{"compound": "β-tin nitride", "space_group": "P63/m, #176", "system": "+0.75% [0001] uniaxial strain", "method": "r2SCAN meta-GGA", "energy relative to the unstrained structure [meV/atom]": 0.722, "applied uniaxial stress (σ > 0 for tension) [GPa]": 1.770}
{"compound": "CuPt-ordered In2PAs", "space_group": "R3m, #160", "system": "ε_biax = -1.5% in the (10-10) plane", "method": "GFN1-xTB (tight binding)", "energy relative to the unstrained structure [meV/atom]": 3.271, "average of the two in-plane principal stresses (tension taken as positive) [GPa]": -1.290}
{"compound": "NbTaLiNaO6", "space_group": "R3, #146", "system": "ε_biax = -1.5% in the (11-20) plane", "method": "DFT (PBE)", "energy relative to the unstrained structure [meV/atom]": 4.002, "average of the two in-plane principal stresses (tension taken as positive) [GPa]": -3.466}
{"compound": "alpha-gallium nitride", "system": "+2.4% [1-100] uniaxial strain", "method": "DFT (PBE)", "energy relative to the unstrained structure [meV/atom]": 5.614, "applied uniaxial stress (σ > 0 for tension) [GPa]": 6.417}
{"compound": "WMoS2Se2", "space_group": "P-6m2", "system": "+3.6% biaxial strain in the (0001) plane, other dimensions held", "method": "MACE-MPA-0+D3(BJ) (machine-learned potential)", "energy relative to the unstrained structure [meV/atom]": 39.60, "average of the two in-plane principal stresses (tension taken as positive) [GPa]": 8.248}
{"compound": "Ga6TeSe2S3", "system": "two-dimensional structure, uniaxially strained by +1.6% along a shortest lattice vector, transverse dimensions unchanged", "method": "DFT (PBEsol)", "energy relative to the unstrained structure [meV/atom]": 1.538, "uniaxial stress as force per unit width (positive for tension) [N/m]": 1.123}
{"compound": "YNbO4", "space_group": "P21", "system": "-1.6% biaxial strain in the (100) plane", "method": "DFT (PBEsol)", "energy relative to the unstrained structure [meV/atom]": 5.542, "average of the two in-plane principal stresses (tension taken as positive) [GPa]": -4.396}
{"compound": "Cu8NiPt3", "space_group": "Pmmm, #47", "system": "+1.5% [100] uniaxial strain", "method": "EAM (force field)", "energy relative to the unstrained structure [meV/atom]": 0.622, "applied uniaxial stress (σ > 0 for tension) [GPa]": 1.133}
{"compound": "Cd7HgS6Te2", "space_group": "P3m1, #156", "system": "ε_biax = +1% in the (0001) plane", "method": "MACE-MPA-0+D3(BJ) (machine-learned potential)", "energy relative to the unstrained structure [meV/atom]": 1.259, "average of the two in-plane principal stresses (tension taken as positive) [GPa]": 0.725}
{"compound": "SnGeO4", "space_group": "Cmmm, #65", "system": "+0.75% [010] uniaxial strain", "method": "rigid-ion Morse (force field)", "energy relative to the unstrained structure [meV/atom]": 0.845, "applied uniaxial stress (σ > 0 for tension) [GPa]": 3.366}
{"compound": "monoclinic dicopper tin trisulfide", "system": "-2.4% [010] uniaxial strain", "method": "MACE-MPA-0 (machine-learned potential)", "energy relative to the unstrained structure [meV/atom]": 2.371, "applied uniaxial stress (σ > 0 for tension) [GPa]": -1.538}
{"compound": "HfZnF6", "space_group": "Fm-3m, #225", "system": "ε_biax = -2.4% in the (110) plane", "method": "DFT (PBEsol)", "energy relative to the unstrained structure [meV/atom]": 8.017, "average of the two in-plane principal stresses (tension taken as positive) [GPa]": -3.451}
{"compound": "ZnCdMg2O4", "space_group": "C2/m, #12", "system": "ε_biax = -1% in the (100) plane", "method": "DFT (PBEsol)", "energy relative to the unstrained structure [meV/atom]": 1.966, "average of the two in-plane principal stresses (tension taken as positive) [GPa]": -3.046}
{"compound": "cubic perovskite barium titanate", "system": "+1.5% [111] uniaxial strain", "method": "r2SCAN meta-GGA", "energy relative to the unstrained structure [meV/atom]": 2.664, "applied uniaxial stress (σ > 0 for tension) [GPa]": 4.701}
{"compound": "WTa2Hf3N6", "space_group": "P-6, #174", "system": "+3.6% [1-100] uniaxial strain", "method": "MACE-MPA-0 (machine-learned potential)", "energy relative to the unstrained structure [meV/atom]": 7.596, "applied uniaxial stress (σ > 0 for tension) [GPa]": 5.812}
{"compound": "GeC5Si2", "space_group": "Cm", "system": "-1% uniaxial strain along [100]", "method": "r2SCAN meta-GGA", "energy relative to the unstrained structure [meV/atom]": 1.838, "applied uniaxial stress (σ > 0 for tension) [GPa]": -6.180}
{"compound": "Mg4TeSe3", "space_group": "R3m, #160", "system": "ε_biax = -3% in the (0001) plane", "method": "SevenNet-0 (machine-learned potential)", "energy relative to the unstrained structure [meV/atom]": 14.40, "average of the two in-plane principal stresses (tension taken as positive) [GPa]": -2.789}
{"compound": "Ga3InN3Sb", "space_group": "Pmm2, #25", "system": "+1.6% [100] uniaxial strain", "method": "MACE-MPA-0 (machine-learned potential)", "energy relative to the unstrained structure [meV/atom]": 1.502, "applied uniaxial stress (σ > 0 for tension) [GPa]": 1.844}
{"compound": "In5PAs4", "space_group": "R3m, #160", "system": "applied [11-20]–[1-100] shear of +2.25%", "method": "DFT (PBEsol)", "energy relative to the unstrained structure [meV/atom]": 1.279, "tangential stress [GPa]": 0.675}
{"compound": "FePt3", "space_group": "P4/mmm, #123", "system": "ε_biax = +3.6% in the (001) plane", "method": "MEAM (force field)", "energy relative to the unstrained structure [meV/atom]": 20.59, "average of the two in-plane principal stresses (tension taken as positive) [GPa]": 5.880}
{"compound": "vacancy-ordered double perovskite cesium hexachlorostannate", "space_group": "Fm-3m, #225", "system": "ε_biax = +2.4% in the (001) plane", "method": "DFT (PBEsol)", "energy relative to the unstrained structure [meV/atom]": 1.779, "average of the two in-plane principal stresses (tension taken as positive) [GPa]": 0.362}
{"compound": "Al2Ga4N3As3", "space_group": "P3m1, #156", "system": "-3% biaxial (0001) strain at constant perpendicular cell length", "method": "PET-MAD-S 1.6 (machine-learned potential)", "energy relative to the unstrained structure [meV/atom]": 21.91, "average of the two in-plane principal stresses (tension taken as positive) [GPa]": -7.650}
{"compound": "NiCoFeMn", "space_group": "P2/m, #10", "system": "ε_biax = -0.75% in the (001) plane", "method": "MEAM (force field)", "energy relative to the unstrained structure [meV/atom]": 1.367, "average of the two in-plane principal stresses (tension taken as positive) [GPa]": -2.596}
{"compound": "RuNbLaKO6", "space_group": "F-43m, #216", "system": "+1.5% [111] uniaxial strain", "method": "DFT (PBEsol)", "energy relative to the unstrained structure [meV/atom]": 0.538, "applied uniaxial stress (σ > 0 for tension) [GPa]": 1.345}